Computed values

WC-type niobium nitride (space group P-6m2), nickel-for-niobium substitution, 1 out of 18 by GGA-PBEsol => substitution energy 3.51 eV
trigonal barium disilicide (space group P-3m1), tungsten-for-barium substitution, 1 out of 9 by r2SCAN+SOC => substitution energy 4.50 eV
orthorhombic Sr2MnPt3Si4 (space group C222), cobalt-for-platinum substitution (4-fold site), 1 out of 9 by PET-OMat-S (machine-learned potential) => substitution energy 1.34 eV
monoclinic W10GeSi5 (space group C2), gallium-for-silicon substitution (next to 2 Ge and 8 W), 1 out of 10 by HSE => substitution energy 0.41 eV